First-principles data

With r2SCAN with HSE06 band edges, we obtain for a LaCu<sub>2</sub> contact on AlGaSb<sub>2</sub>(001) (remark: this method failed its lab check) an n-type SBH of 0.15 eV and a p-type SBH of 0.70 eV. With HSE06, we obtain for the In<sub>0.5</sub>Al<sub>0.5</sub>As/In<sub>0.5</sub>Ga<sub>0.5</sub>As(001) heterojunction a valence band lineup (In<sub>0.5</sub>Al<sub>0.5</sub>As measured from In<sub>0.5</sub>Ga<sub>0.5</sub>As) of -0.21 eV and a conduction band lineup (In<sub>0.5</sub>Al<sub>0.5</sub>As measured from In<sub>0.5</sub>Ga<sub>0.5</sub>As) of 0.61 eV. Calculations on a Mo<sub>2</sub>B contact on AlGaSb<sub>2</sub>(001) with r2SCAN with HSE06 band edges (remark: this method failed its lab check) yield an n-type SBH of 0.44 eV and a p-type SBH of 0.41 eV. Calculations on Pmc21 AlInN2(100) [wurtzite (11-20)] on I4mm BaSrTi2O6(110) [perovskite (100)] with r2SCAN+rVV10 with HSE06 band edges yield a valence band lineup (AlInN<sub>2</sub> measured from BaSrTi<sub>2</sub>O<sub>6</sub>) of 0.89 eV and a conduction band lineup (AlInN<sub>2</sub> measured from BaSrTi<sub>2</sub>O<sub>6</sub>) of 0.10 eV. With HSE06 with spin–orbit coupling, we obtain for AlGaN (Al fraction 0.6875)/GaN on AlN(0001) (remark: this method failed a lab check: barrier for holes) a valence band lineup (Al<sub>0.6875</sub>Ga<sub>0.3125</sub>N measured from GaN) of -0.608 eV. Calculations on P63/mmc BN(0001) on Fm-3m TiC(100) with r2SCAN+rVV10 (remark: an idealized interface; this method failed its lab check) yield an ion-clamped inverse interfacial capacitance C<sub>i</sub>⁻¹ of 4.2 m²/F and an added EOT (electronic response only) of 1.4 Å. With r2SCAN with HSE06 band edges, we obtain for a PdTe<sub>2</sub> contact on GaAs(100) (remark: this method failed its lab check) an n-type SBH of 0.57 eV and a p-type SBH of 0.66 eV. With r2SCAN with HSE06 band edges, we obtain for Co2Si on H-terminated diamond(110) (remark: this method failed its lab check) an n-type SBH of 4.87 eV and a p-type SBH of 0.42 eV. With r2SCAN+rVV10 with HSE06 band edges, we obtain for the tetragonal AgGaS<sub>2</sub>(103)/tetragonal CuAlSe<sub>2</sub>(103) heterojunction, lattice match 2 (remark: not checked against measurements) a valence band lineup (AgGaS<sub>2</sub> measured from CuAlSe<sub>2</sub>) of -0.50 eV and a conduction band lineup (AgGaS<sub>2</sub> measured from CuAlSe<sub>2</sub>) of -0.54 eV. With r2SCAN+rVV10, we obtain for the tetragonal AlInP<sub>2</sub>(100) [zincblende (110)]/tetragonal CuAlSe<sub>2</sub>(110) heterojunction (remark: not checked against measurements) a valence band lineup (AlInP<sub>2</sub> measured from CuAlSe<sub>2</sub>) of -0.25 eV and a conduction band lineup (AlInP<sub>2</sub> measured from CuAlSe<sub>2</sub>) of 0.04 eV. With r2SCAN, we obtain for a crystalline TaZrC<sub>2</sub>/ZrO<sub>2</sub> gate stack, with 7 O/nm² at the interface (remark: a learned potential made the glass) a work function of the separated electrode of 5.052 eV. Calculations on C2/m Ni3Sn4(100) on Cmce CoGe2(201) with r2SCAN+rVV10 yield an ideal work of separation (W<sub>sep</sub>) of 2.52 J/m², a d<sub>min</sub> (film–substrate) of 2.26 Å and a work function of Ni<sub>3</sub>Sn<sub>4</sub> minus that of CoGe<sub>2</sub> of -0.62 eV.